First-principles data

## SiO2(101) (α-cristobalite, 4.9 single silanols/nm²), band of the symmetric C-H stretch of CH3 bonded to C (one mode per cell) at the reacting site after the step O-MoCl4* + AlEt3 → O-MoEtCl3* + AlEt2Cl (earlier: MoCl5 binds at O-H and loses Cl as HCl), cell covering 1.6 square nanometres
DFT (PBEsol) results
remark: not checked against measurements; another conformer than in r2SCAN+rVV10; the product may have lower forms
infrared intensity (per cell, field normal to the surface): 0.0 km/mol

## amorphous HfO2 with 6.7 OH/nm², band of the bend of OH bonded to two Hf (mixed with the Hf-O stretch of OH bonded to two Hf; symmetric Hf-O stretch of OH bonded to two Hf; the 6th highest in wavenumber of 7 such; one mode per cell) at the reacting site after the step O-HfCl3* + H2O → O-HfCl2(OH)* + HCl (earlier: HfCl4 binds at O-H and loses Cl as HCl), cell covering 1.2 square nanometres
r2SCAN+rVV10 results
remark: not checked against measurements; one small patch, and a learned potential made the glass; the product may have lower forms
infrared intensity (per cell, field normal to the surface): 4.5 km/mol

## Si(110) surface with all other sites capped by H, band of the symmetric Ga-Cl stretch of Cl bonded to Ga (mixed with the Si-Ga stretch of Ga bonded to two Cl and Si; motion of the slab's own bonds; one mode per cell) at the reacting site after the step GaCl3(g) → GaCl2* + Cl* (at two bonded surface atoms (bare Si and bare Si)), cell covering 1.3 square nanometres
DFT (PBEsol) results
remark: not checked against measurements; the product may have lower forms; less sure, as it couples to atoms that were held
infrared intensity (per cell, field normal to the surface): 12 km/mol

## Ru(0001), with a quarter layer of O in hcp hollows (2×2), band of the rock of CH3 bonded to Si (mixed with the antisymmetric Si-C stretch of CH3 bonded to Si; the 2nd highest in wavenumber of 3 such; 2 modes per cell) at the reacting site after the step SiMe3(NMe2) → SiMe3* + NMe2*, cell covering 1.0 square nanometres
DFT (PBEsol) results
remark: not checked against measurements; the product may have lower forms
infrared intensity (per cell, field normal to the surface): 0.2 km/mol

## β-Si3N4(0001) surface terminated with 6.0 NH2 and 6.0 NH per nm², band of the twist of NH2 bonded to two Si (mixed with the Mo-N stretch of N bonded to Mo and Si; one mode per cell) at the reacting site before the step N-MoF5* + NH3 → N-MoF4(NH2)* + HF (earlier: MoF6 binds at N-H and loses F as HF; one surface proton had also moved), cell covering 1.5 square nanometres
r2SCAN+rVV10 results
remark: not checked against measurements
infrared intensity (per cell, field normal to the surface): 38 km/mol

## bare (110)-oriented Mo, band of the C-H stretch of CH3 bonded to Ga and Mo (the higher in wavenumber of 2 such; one mode per cell) at the reacting site after the step GaMe3 → GaMe2* + Me*, cell covering 1.1 square nanometres
r2SCAN+rVV10 results
remark: not checked against measurements; the product may have lower forms
infrared intensity (per cell, field normal to the surface): 4.5 km/mol

## (NH2 + H)/AlN(10-10) at full coverage (one NH2 atop each surface Al, one H atop each surface N), band of the bend of NH bonded to three Al (the 2nd highest in wavenumber of 3 such; one mode per cell) at the reacting site after the step N-H* + N-Hf(NH2)3* → (N)2Hf(NH2)2* + NH3 (earlier: HfCl4 binds at N-H and loses Cl as HCl, then NH3 replaces the grafted group's Cl with NH2, releasing HCl (three times)), cell covering 0.9 square nanometres
r2SCAN+rVV10 results
remark: not checked against measurements; the product may have lower forms
infrared intensity (per cell, field normal to the surface): 0.1 km/mol

## amorphous InGaZnO4 with 6.9 OH/nm², band of the bend of OH bonded to Ga and In (the 4th highest in wavenumber of 5 such; one mode per cell) at the reacting site after the step O-SiH2(NEt2)* + H2O → O-SiH2(OH)* + HNEt2 (earlier: SiH2(NEt2)2 binds at O-H and loses NEt2 as HNEt2), cell covering 1.2 square nanometres
rev-vdW-DF2 results
remark: not checked against measurements; one small patch, and a learned potential made the glass; the product may have lower forms
infrared intensity (per cell, field normal to the surface): 6.9 km/mol

## bare (111)-oriented Ir, band of the skeletal bend at CH bonded to two C and Ir (mixed with the bend of IrH bonded to 9 Ir; the 3rd highest in wavenumber of 3 such; 2 modes per cell) at the reacting site before the step C5H5* + H* → CpH (earlier: CpH dissociates at a bond to H), cell covering 1.0 square nanometres
r2SCAN+rVV10 results
remark: not checked against measurements
infrared intensity (per cell, field normal to the surface): 0.0 km/mol

## hydroxylated α-Al2O3(0001), with 15.3 bridging OH per nm², band of the scissor of CH2 bonded to C and Ru (one mode per cell) at the reacting site after the step Ru(dmbd)(CO)3 → Ru(dmbd)(CO)2* + CO (dmbd = 2,3-dimethylbutadiene), 1.4 nm² cell
rev-vdW-DF2 results
remark: not checked against measurements; the product may have lower forms
infrared intensity (per cell, field normal to the surface): 1.8 km/mol

## bare W(110), band of the antisymmetric N-C stretch of CH3 bonded to N (mixed with the rock of CH3 bonded to N; the higher in wavenumber of 2 such; one mode per cell) at the reacting site after the step SiMe3(NMe2) → SiMe3* + NMe2*, 1.1 nm² cell
r2SCAN+rVV10 results
remark: not checked against measurements; the product may have lower forms
infrared intensity (per cell, field normal to the surface): 0.0 km/mol